Simulation summary

Within r²SCAN, a sheet of Zr₂WTiSe₈ is found to have a work function of 5.16 eV. Within GGA-PBE, a sheet of VSSe is found to have a work function of 5.19 eV. A sheet of CoMoS₂Se₂ (-1.5% uniaxial strain in its plane, at right angles to a shortest lattice vector) was studied in HSE (remark: doubtful: this k-mesh is coarse for a metal), where its work function equals 5.28 eV. A sheet of GeBi₂S₂Te₂ (+1% biaxial strain in its plane) was studied in GGA-PBEsol (remark: doubtful), where its work function equals 5.37 eV. A sheet of MoSnS₄ was studied in GGA-PBE, where its work function equals 5.76 eV. A sheet of Nb4Te3SSe4 was studied in GGA-PBEsol (remark: doubtful), where its work function equals 4.92 eV. Within GGA-PBE, a sheet of ZrSSe (on the lattice of MoSSe) (remark: doubtful) is found to have a work function of 5.36 eV. A sheet of TaWS₄ was studied in GGA-PBEsol, where its work function equals 5.87 eV. Within HSE, a sheet of FeSe (remark: doubtful: this k-mesh is coarse for a metal) is found to have a work function of 4.53 eV. Within rev-vdW-DF2, a sheet of GeSc₂Se₂Te₂ (+0.5% biaxial strain in its plane) (remark: doubtful) is found to have a work function of 5.27 eV. Within GGA-PBE, a sheet of WPt₂Se₆ is found to have a work function of 4.45 eV. A sheet of PtSeTe was studied in PBE+D3(BJ) (remark: doubtful), where its work function equals 4.94 eV.